Simulation summary

According to rev-vdW-DF2, a chemisorbed I atom on cyclopentadienyl-modified Rh(111) (1.9 ligands/nm²) (surface cell area 1.57 nm²) has a d_min(I–Rh), adsorbate I to surface Rh of 2.70 Å.